Calculated properties

Within ωB97X-D3(BJ), the transition state of the gas-phase ligand exchange TaH3Cp2 + Zn(C2H5)2 → TaH2(C2H5)Cp2 + ZnH(C2H5) (on the singlet potential energy surface) is found to have a bond-breaking Ta···H distance of 1.85 Å, a Mayer bond order for the Ta-H bond being cleaved of 0.50, a bond-breaking Zn···C distance of 2.34 Å, a Mayer bond order for the Zn-C bond being cleaved of 0.28, a Ta-C distance (forming bond) of 2.42 Å and a Ta–C Mayer bond order (forming bond) of 0.74.
Within ωB97X-D3(BJ), the reactant complex of the gas-phase abstraction TaH3Cp2 + NH2 → TaH2Cp2 + NH3 (doublet) is found to have a Ta–H distance (bond broken in the reaction) of 1.76 Å, a MBO(Ta–H) for the bond broken during the reaction of 0.88, a N-H bond distance (bond that forms during the reaction) of 3.05 Å and a Mayer bond order (MBO) of the N–H bond created during the reaction of 0.00.